First-principles data

Mg6LaSr5 [Immm] by r²SCAN → shear modulus 13.1 GPa, Young's modulus 32.8 GPa, Poisson ratio 0.26, density 2.78 g/cm³, hydrostatic bulk modulus 22.3 GPa, universal anisotropy index 2.2
U3Sr4BaO14 [Cmce] by r²SCAN → mean Bader charge (Ba) 1.61 e, mean Bader charge (Sr) 1.64 e, mean Bader charge (U) 2.97 e, mean Bader charge (O) -1.22 e
CdCeNa2O4 [P2/m] by r²SCAN → electrons per atom (filled shells, Ce 5d) 1.5, band centre from the valence band top (filled shells, Ce 5d) -2.52 eV, electrons per atom (filled shells, Ce 4f) 0.9, band centre from the valence band top (filled shells, Ce 4f) -1.01 eV, electrons per atom (filled shells, Cd 4d) 10, band centre from the valence band top (filled shells, Cd 4d) -6.44 eV
In2Ag3Ba3 [Cmcm] by r²SCAN → electrons per atom (filled shells, In 5p) 2.8, band centre from the Fermi level (filled shells, In 5p) -1.66 eV
Ti3Ga2Al [C2/c] by r²SCAN → mean Bader basin volume (Ti) 12.3 Å³, mean Bader basin volume (Ga) 20.1 Å³, mean Bader basin volume (Al) 17.9 Å³
V4La3SrO16 [P-4m2] by r²SCAN → mean Bader basin volume (Sr) 16.0 Å³, mean Bader basin volume (La) 18.0 Å³, mean Bader basin volume (V) 7.6 Å³, mean Bader basin volume (O) 16.8 Å³
Nb5Ru6Ga [C2/m] by r²SCAN → states at the Fermi level per eV per atom of its element (Nb 4d) 0.84, states at the Fermi level per eV per atom of its element (Ru 4d) 0.57, states at the Fermi level per eV per atom of its element (Ga 4s) 0.035, states at the Fermi level per eV per atom of its element (Ga 4p) 0.22
CaIr2Ga9 [P6/mmm] by r²SCAN → states at the Fermi level per eV per atom of its element (Ca 3d) 0.16, states at the Fermi level per eV per atom of its element (Ir 5d) 0.13, states at the Fermi level per eV per atom of its element (Ga 4s) 0.021, states at the Fermi level per eV per atom of its element (Ga 4p) 0.12
ScMnN2 [C2/m] by r²SCAN → mean Bader charge (Mn) 1.52 e, mean Bader charge (Sc) 1.88 e, mean Bader charge (N) -1.70 e
TiS2 [R-3m] by r2SCAN+rVV10 → electron density of states mass 1.9 m_e, effective density of conduction states at 300 K 6.3e+19 per cm³, distance to the next conduction band 0.12 eV, hole mass 0.26 m_e, hole density of states mass 0.76 m_e, effective density of valence states at 300 K 1.7e+19 per cm³
RhCoTe4 [P21/c] by r²SCAN → plasma frequency 1.62 eV, rms Fermi velocity 3.59 ×10⁵ m/s, resistivity times mean free path 72.3 ×10⁻¹⁶ Ω m², lowest plasma frequency 1.35 eV, highest plasma frequency 1.89 eV, resistivity times mean free path along best axis 57.2 ×10⁻¹⁶ Ω m²
PuZnBa2S5 [Cmc21] by r2SCAN+rVV10 → band centre from the valence band top (filled shells, Pu 5f) -1.22 eV, electrons per atom (filled shells, S 3p) 5.0, band centre from the valence band top (filled shells, S 3p) -1.78 eV
CeScB2O6 [R-3] by r2SCAN+U → magnetic moment 0.10 μB/atom
B2 MgO by r²SCAN → energy above hull 810 meV/atom, cohesive energy 4.44 eV/atom, density 3.71 g/cm³ [measured: MgO (Fm-3m): cohesive energy 998 kJ/mol (heats of formation); MgO (periclase, Fm-3m): density 3.6 g/cm³ (298 K)]
AlIrPa [P-62m] by r²SCAN → states at Fermi level with spin-orbit coupling 0.51 per eV per atom
Ba2SbTe5 [I4mm] by r2SCAN+rVV10 → mean interband ε2 from 800 to 2500 nm 12